DFT results

[DFT (r2SCAN)] molecular O2 interstitial defect in low-density a-InGaZnO4 (5.24 g/cc) (remark: a learned potential made the glass; not checked against measurements, and a related check on crystals missed): standard deviation of the transition level ε(0/-2) over void-adjacent sites = 0.19 eV, standard deviation of the transition level ε(0/-1) over void-adjacent sites = 0.24 eV, standard deviation of the transition level ε(-1/-2) over void-adjacent sites = 0.31 eV
[HSE06 (relaxed in HSE06)] interstitial O2 molecule in 2:1:1 amorphous In-Ga-Zn oxide (ratio In:Ga:Zn) (remark: a learned potential made the glass; not checked against measurements, and a related check on crystals missed): standard deviation of the transition level ε(0/-2) over void-adjacent sites = 0.29 eV, standard deviation of the transition level ε(0/-1) over void-adjacent sites = 0.34 eV, standard deviation of the transition level ε(-1/-2) over void-adjacent sites = 0.38 eV
[DD-PBE0] interstitial O2 molecule in 2:1:2 amorphous In-Ga-Zn oxide (ratio In:Ga:Zn) (remark: a learned potential made the glass; not checked against measurements, and a related check on crystals missed): standard deviation of the transition level ε(0/-2) over void-adjacent sites = 0.22 eV, standard deviation of the transition level ε(0/-1) over void-adjacent sites = 0.21 eV, standard deviation of the transition level ε(-1/-2) over void-adjacent sites = 0.24 eV
[HISS] interstitial O2 molecule in 10:1:1 amorphous In-Ga-Zn oxide (ratio In:Ga:Zn) (remark: a learned potential made the glass; not checked against measurements, and a related check on crystals missed): standard deviation of the transition level ε(0/-2) over void-adjacent sites = 0.22 eV, standard deviation of the transition level ε(0/-1) over void-adjacent sites = 0.22 eV, standard deviation of the transition level ε(-1/-2) over void-adjacent sites = 0.33 eV
[HISS] interstitial O2 molecule in 5:1:3 amorphous In-Ga-Zn oxide (ratio In:Ga:Zn) (remark: a learned potential made the glass; not checked against measurements, and a related check on crystals missed): standard deviation of the transition level ε(0/-1) over void-adjacent sites = 0.35 eV, standard deviation of the transition level ε(-1/-2) over void-adjacent sites = 0.37 eV
[DD-PBE0] an interstitial O2 molecule in amorphous In-Ga-Zn oxide (In:Ga:Zn = 3:2:1) (remark: a learned potential made the glass; not checked against measurements, and a related check on crystals missed): standard deviation of the transition level ε(0/-2) over void-adjacent sites = 0.25 eV, standard deviation of the transition level ε(0/-1) over void-adjacent sites = 0.40 eV, standard deviation of the transition level ε(-1/-2) over void-adjacent sites = 0.23 eV
[DD-PBE0] an interstitial O2 molecule in amorphous In-Ga-Zn oxide (In:Ga:Zn = 3:1:1) (remark: a learned potential made the glass; not checked against measurements, and a related check on crystals missed): standard deviation of the transition level ε(0/-2) over void-adjacent sites = 0.17 eV, standard deviation of the transition level ε(0/-1) over void-adjacent sites = 0.28 eV, standard deviation of the transition level ε(-1/-2) over void-adjacent sites = 0.19 eV
[DFT (r2SCAN)] O2 as a molecular interstitial in an amorphous oxide with cation composition In:Zn = 1:5 (remark: a learned potential made the glass; not checked against measurements, and a related check on crystals missed): standard deviation of the transition level ε(-1/-2) over void-adjacent sites = 0.40 eV